First-principles data

## PbCd5S2Se4 in Cm, neutral Se vacancy (site 2 of 4), 36-atom cell, from the pure elements
PBEsol results
formation energy: 2.9 eV